Computed values

La2Cu3 (Cmce) by r2SCAN => average volume per atom 21 A^3/atom
intermetallic YPdCu (C2/m) by r2SCAN => average volume per atom 19 A^3/atom
SrLa7Cu4Sn4O24 (Pm) by r2SCAN => average volume per atom 13 A^3/atom
Cs4HTeBr (I4mm) by r2SCAN+rVV10 => average volume per atom 44 A^3/atom
BaAgNbS4 (barium silver niobium sulfide) (P2_1/m) by r2SCAN+rVV10 => average volume per atom 26 A^3/atom
Mg2O6Rb2Te (C2/m) by r2SCAN => average volume per atom 15 A^3/atom
intermetallic Sc5FeZn4 (P4/mmm) by r2SCAN => average volume per atom 18 A^3/atom
CrNO9RbU (P2_1/c) by r2SCAN => average volume per atom 17 A^3/atom
B6CdO18Pb8 (R-3) by r2SCAN => average volume per atom 15 A^3/atom
intermetallic FeCo5 (P4/mmm) by r2SCAN => average volume per atom 11 A^3/atom
intermetallic MgAg3ZnGa (P2_1/m) by r2SCAN => average volume per atom 17 A^3/atom
Ba3Ag2Zn3 (Cmcm) by r2SCAN => average volume per atom 31 A^3/atom